Calculated properties

single H atom on the (111) facet of NiSi terminated by both Ni and Si, precovered with 2.6 H per square nanometre, 1.16 nm² cell / rev-vdW-DF2 / net Bader charge on the adsorbate -0.63 e / work function change on adsorption 0.00 eV / highest harmonic wavenumber of the adsorbate 2012 cm-1
CoCp(CO)2 adsorbed on bare InP(110), coverage 0.68 per nm², intact / r2SCAN+rVV10 / net Bader charge on the adsorbate 0.14 e / vacuum level shift on adsorption -0.98 eV
CHCHNH adsorbed on Co/Si-terminated CoSi2(110) / rev-vdW-DF2 / net Bader charge on the adsorbate -1.33 e / work function change on adsorption (one adsorbate per 1.21 nm²) -0.64 eV / highest harmonic wavenumber of the adsorbate 3353 cm-1
TiCpCl3 adsorbed on Si-terminated C54-TiSi2(111) precovered with 13.9 H per nm², 1.36 nm² cell / rev-vdW-DF2 (remark: the surface itself rearranges; may include a further rebuilding of the surface) / net Bader charge on the adsorbate -0.05 e / work function change on adsorption -0.30 eV / highest harmonic wavenumber of the adsorbate 3165 cm-1
SiCl2OCH3 adsorbed on Si-terminated ZrSi2(021) (axes c < a < b) / rev-vdW-DF2 / net Bader charge on the adsorbate -0.51 e / work function change on adsorption (one adsorbate per 0.92 nm²) -0.38 eV / highest harmonic wavenumber of the adsorbate 3034 cm-1
atomic N on the (110) facet of CoAl terminated by both Al and Co, precovered with 6.6 AlCl per square nanometre, 0.91 nm² cell / rev-vdW-DF2 / net Bader charge on the adsorbate -1.66 e / work function change on adsorption -0.09 eV / highest harmonic wavenumber of the adsorbate 761 cm-1
CH2CHCHCH2-precovered Mo(110) (1.8 CH2CHCHCH2 per nm²) with adsorbed CH2CH2OH, 1.12 nm² cell / rev-vdW-DF2 (remark: the layer has a lower arrangement that the search missed) / net Bader charge on the adsorbate -0.56 e / work function change on adsorption -0.52 eV / highest harmonic wavenumber of the adsorbate 3466 cm-1
Hf(NMe2)4 adsorbed on bare ZrN(100), coverage 0.73 per nm², intact / r2SCAN+rVV10 / net Bader charge on the adsorbate -0.46 e / work function change on adsorption -0.14 eV
C2H4 on the bare Ta-terminated θ-TaN(0001) surface, coverage 1.12 per nm², intact / r2SCAN+rVV10 (remark: the surface is metastable, as it has a lower form) / net Bader charge on the adsorbate -1.05 e / work function change on adsorption -0.67 eV
aniline adsorbed on hydroxylated monoclinic ZrO2(-111), with 2.3 terminal OH, 2.3 bridging OH and 2.3 H2O per nm², coverage 0.75 per nm², intact / r2SCAN+rVV10 / net Bader charge on the adsorbate 0.09 e / vacuum level shift on adsorption -0.44 eV
ZrCp(NMe2)3 adsorbed on fluorinated anatase TiO2(101), with 5.2 terminal F and 5.2 bridging F per nm², coverage 0.86 per nm², intact / r2SCAN+rVV10 (remark: the gap nearly closes, so it's sensitive to the cell and method) / net Bader charge on the adsorbate 0.96 e / vacuum level shift on adsorption -2.59 eV / magnitude of the adsorbate's Hirshfeld spin moment 0.97 μB
acetylacetonate species Ir(CH2CH)(C2H4)(acac) adsorbed on the (100) face of iridium, acac: acetylacetonate / rev-vdW-DF2 / net Bader charge on the adsorbate -0.64 e / work function change on adsorption (one adsorbate per 1.86 nm²) -0.96 eV / highest harmonic wavenumber of the adsorbate 3115 cm-1